Task: estimate the r2SCAN result for La6RuIrPt2 (R3).
Answer: Ir 5d orbital occupancy per atom 8.0, occupied Ir 5d band centre relative to EF -2.70 eV, Pt 5d orbital occupancy per atom 8.9 and occupied Pt 5d band centre relative to EF -3.79 eV

Task: estimate the r²SCAN+rVV10 result for Cs2Hg2CrBr4 (I4/mmm).
Answer: Br 4p orbital occupancy per atom 5.6 and VBM-referenced center of mass of the occupied Br 4p partial DOS -3.31 eV

Q: What does r2SCAN give for Rb2Pb(SeO4)2 (R-3m)?
A: The Rb 4p orbital occupancy per atom is 6.0, the VBM-referenced center of mass of the occupied Rb 4p partial DOS is -8.31 eV, the Pb 6s orbital occupancy per atom is 1.9, the VBM-referenced center of mass of the occupied Pb 6s partial DOS is -5.12 eV, the Pb 6p orbital occupancy per atom is 0.8 and the VBM-referenced center of mass of the occupied Pb 6p partial DOS is -2.89 eV.

Q: What does r²SCAN+rVV10 give for FrPbBi (Imm2)?
A: The Pb 6s orbital occupancy per atom is 1.8, the VBM-referenced center of mass of the occupied Pb 6s partial DOS is -7.77 eV, the Pb 6p orbital occupancy per atom is 2.5, the VBM-referenced center of mass of the occupied Pb 6p partial DOS is -1.59 eV, the Bi 6s orbital occupancy per atom is 1.8 and the VBM-referenced center of mass of the occupied Bi 6s partial DOS is -10.37 eV.

Q: What does r2SCAN give for Mg4Rh2Cu (R-3m)?
A: The Rh 4d orbital occupancy per atom is 9.1, the occupied Rh 4d band centre relative to EF is -1.94 eV, the Cu 3d orbital occupancy per atom is 9.8 and the occupied Cu 3d band centre relative to EF is -2.81 eV.

Q: What does r²SCAN+rVV10 give for C14H18O8 (P21)?
A: The C 2p orbital occupancy per atom is 2.6, the VBM-referenced center of mass of the occupied C 2p partial DOS is -4.63 eV, the H 1s orbital occupancy per atom is 0.7, the VBM-referenced center of mass of the occupied H 1s partial DOS is -4.50 eV, the O 2p orbital occupancy per atom is 4.5 and the VBM-referenced center of mass of the occupied O 2p partial DOS is -3.30 eV.

Q: What does r²SCAN+rVV10 give for TlIn2I3 (P21/m)?
A: The I 5p orbital occupancy per atom is 5.2 and the VBM-referenced center of mass of the occupied I 5p partial DOS is -2.10 eV.

Q: What does r²SCAN+rVV10 give for Cs2TlBi2 (C2/c)?
A: The Cs 5p orbital occupancy per atom is 6.0, the occupied Cs 5p band centre relative to EF is -9.55 eV, the Tl 6s orbital occupancy per atom is 1.6, the occupied Tl 6s band centre relative to EF is -6.12 eV, the Tl 6p orbital occupancy per atom is 1.7 and the Bi 6s orbital occupancy per atom is 1.8.